Within r2SCAN, Mo on Ni's site in amorphous Ni50Ta50 (mean over sites) (remark: this method missed its lab check; a learned potential made the glass; only 1 site gave a value; sites were chosen for an easy hop of the host's atom) is found to have a relative activation energy for vacancy hopping vs Ni (barrier difference less binding) of -0.09 eV. Within RPBE on r2SCAN geometries, amorphous Ni55W45 with one Ni atom replaced by Ir (site-averaged) (remark: the same calculation in r2SCAN missed its lab check; a learned potential made the glass; sites were chosen for an easy hop of the host's atom) is found to have a relative activation energy for vacancy hopping vs Ni (barrier difference less binding) of 0.06 eV.